{"compound": "a-InGaZnO4 with surface OH (rearranged structure) after OH → Cl exchange at 5.2 sites/nm²", "system": "removal of one surface atom as GaCl3(g), simulation cell with a 1.16 nm² cross-section parallel to the surface", "method": "rev-vdW-DF2//r2SCAN+rVV10", "remark": "not checked against measurements; a rebuilt layer, which a real surface needn't reach; an upper bound; one patch of a glass that a learned potential made", "energy cost of removal at the easiest site found, with any ligands abstracted from the surface [eV]": 4.25}
{"compound": "amorphous SiO2 surface with 4.1 OH nm⁻²", "system": "etch step (*O)2Si(OH)2 + HF(g) + NH3(g) → (*O)2SiF(OH) + H2O(g) + NH3(g) (HF replacing OH, with NH3 as the proton's relay), Si site, starting Si-O bonds (Å): 1.60, 1.63, 1.64, 1.64, cell 1.45 nm²", "method": "r2SCAN+rVV10", "remark": "one patch of a glass that a learned potential made; one site of one small amorphous model; the surface is metastable, as it has a lower form", "bond distance of the new Si–F bond in the final state [Å]": 1.58}